DFT results

| Formula | Space group | Method | Result |
|---|---|---|---|
| Ta3Mo2Co | P4/mmm | HSE06 | elastic constant C33 420.5 GPa; elastic constant C44 31.37 GPa; Poisson's ratio (Hill average) 0.378; longitudinal speed of sound in a polycrystal 4.817 km/s; transverse speed of sound in a polycrystal 2.132 km/s; elastic Debye temperature 285.7 K |
| SnGe<sub>2</sub>C | R3m | HSE06 | elastic constant C33 225.9 GPa; elastic constant C44 55.13 GPa; Poisson's ratio (Hill average) 0.216; Vickers hardness (empirical estimate) 10.08 GPa; longitudinal speed of sound in a polycrystal 5.564 km/s; transverse speed of sound in a polycrystal 3.350 km/s |
| SiGe<sub>9</sub> | I-4m2 | PBEsol | elastic constant C33 119.7 GPa; elastic constant C44 61.58 GPa; Poisson's ratio (Hill average) 0.210; Vickers hardness (empirical estimate) 7.606 GPa; longitudinal speed of sound in a polycrystal 5.224 km/s; transverse speed of sound in a polycrystal 3.164 km/s |
| Ti<sub>3</sub>TaS<sub>4</sub>Se<sub>4</sub> | P3m1 | r2SCAN+D3(BJ) | elastic constant C33 36.32 GPa; elastic constant C44 6.27 GPa; Poisson's ratio (Hill average) 0.289 |